| crystal | symmetry | case | functional | remark | result |
|---|---|---|---|---|---|
| LaZnPS (11$\bar{2}$0) | R$\bar{3}$m | 6.5 Å slab | HISS | doubtful: it includes the strain energy of another functional's geometry | surface energy 0.59 J/m² |
| LaCoC (010) | P2$_1$/c | 9.3 Å slab | HSE12s+SOC | - | work function 2.56 eV |
| V4WRu | Cmmm | (100) surface, 10.5 Å film | r2SCAN+SOC | - | surface energy 3.10 J/m² |
| LaH$_2$I | P$\bar{3}$m1 | $\mathrm{Y_{La}}$ defect, dopant: Y, 25% | DD-r2SCANH | - | calculated widest gap near the Fermi level 3.180 eV; calculated gap between filled and empty levels 3.180 eV |
| CoNi3Cu3 | R3m | - | GAM | doubtful: it includes the strain energy of another functional's geometry | energy of formation 0.07 eV per atom |
| Cu$_3$Ge (0001) | P6$_3$/mmc | 12.5 Å slab | vdW-DF2 | - | density of states within about 0.2 eV of the Fermi level 0.295 states/eV per atom |
| Ti$_3$AuH$_3$ | Pm$\bar{3}$n | neutral $\mathrm{Vac_{Au}}$ defect, cell size N$_{atoms}$ = 28 | r2SCAN | - | density of states within about 0.4 eV of the Fermi level 0.649 states/eV per atom |
| InNO$_2$ | P3$_1$21 | - | HSE06 | - | mean electron mass 0.78 electron masses |